First-principles data

1. tetragonal Pd-Ag-Sn compound Pd15AgSn4 (P4/mmm): r2SCAN average net Bader charge per Pd atom -0.25 e, average net Bader charge per Ag atom 0.15 e, average net Bader charge per Sn atom 0.89 e
2. triclinic MgAl2Te3Se (P1): r2SCAN+rVV10 average net Bader charge per Mg atom 1.61 e, average net Bader charge per Al atom 2.06 e, average net Bader charge per Te atom -1.40 e, average net Bader charge per Se atom -1.53 e
3. monoclinic C6H3ClN2O4 (P21/c): r2SCAN+rVV10 average net Bader charge per C atom 0.14 e, average net Bader charge per H atom 0.15 e, average net Bader charge per O atom -0.47 e, average net Bader charge per N atom 0.39 e, average net Bader charge per Cl atom -0.18 e
4. cubic yttrium gallium sulfide Y3Ga5S12 (Ia-3d): r2SCAN average net Bader charge per Y atom 2.08 e, average net Bader charge per Ga atom 1.37 e, average net Bader charge per S atom -1.09 e
5. tetragonal cesium americium oxide Cs2AmO4 (I4/mmm): r2SCAN average net Bader charge per Cs atom 0.85 e, average net Bader charge per Am atom 2.52 e, average net Bader charge per O atom -1.06 e
6. monoclinic Li6Mn5Fe(BO3)6 (Pm): r2SCAN+U average net Bader charge per Li atom 0.90 e, average net Bader charge per Mn atom 1.53 e, average net Bader charge per Fe atom 1.47 e, average net Bader charge per B atom 2.40 e, average net Bader charge per O atom -1.61 e
7. V3Fe (P4/mmm): r2SCAN average net Bader charge per V atom 0.36 e, average net Bader charge per Fe atom -1.09 e
8. tetragonal gallium hafnium fluoride Ga2HfF6 (P42/mnm): r2SCAN average net Bader charge per Ga atom 0.91 e, average net Bader charge per Hf atom 2.91 e, average net Bader charge per F atom -0.79 e